DFT results

SiH3N(CH3)2 adsorbate on the CoSi(100) slab with mixed Co–Si termination and a pre-existing adlayer of 4.3 PF3 units per nm², supercell area of 1.17 nm² by rev-vdW-DF2 (remark: an adsorbed state may be short-lived) -> d_min(Si–Co), adsorbate Si to surface Co 2.62 Å, d_min(H–Co), adsorbate H to surface Co 1.58 Å, maximum C-N bond length within the adsorbate 1.46 Å, adsorbate N–Si bond length 1.71 Å, maximum Si-H bond length within the adsorbate 1.66 Å